formula, case, method, remark, total spin-up minus spin-down population of the K atoms [electrons], total spin-up minus spin-down population of the Mg atoms [electrons], total spin-up minus spin-down population of the O atoms [electrons], total spin-up minus spin-down population of the Si atoms [electrons]
α-quartz SiO2, "K_{i}–Mg_{Si}, defect charge 0, electron spin 1/2, point symmetry ~C1", DD-PBE0 on HSE06 geometries, "HSE06, which gave the structure, may spread the hole too far", 0.00, -0.01, 1.00, 0.00